| Crystal | Symmetry | Case | Method | Remark | Result |
|---|---|---|---|---|---|
| BaCaGeS4 | P21/m | Br substituting for S (site 1 of 3), 1 in 16 | LDA | doubtful: it includes the strain energy of another functional's geometry | energy of substitution 0.51 eV |
| Hf<sub>2</sub>ZrNi | No. 123 | (1 1 0)-oriented surface, t<sub>film</sub> = 6.7 Å | HSE12 | - | N(E) within ~0.2 eV of E<sub>F</sub> 0.691 states/eV per atom |
| CaMgGa<sub>2</sub> | No. 123 | aluminum replacing magnesium, 1-in-8 replacement | PBEsol | - | N(E) within ~0.4 eV of E<sub>F</sub> 0.350 states/eV per atom |
| Ta<sub>2</sub>CrB<sub>6</sub> | No. 191 | aluminum replacing boron (site 1 of 2), 1-in-24 replacement | HSE06 | - | N(E) within ~0.4 eV of E<sub>F</sub> 0.193 states/eV per atom; spin polarization near E<sub>F</sub> -4.65 %; total spin moment per cell 10.25 Bohr magnetons; max. atomic spin moment m<sub>s</sub> 2.837 Bohr magnetons |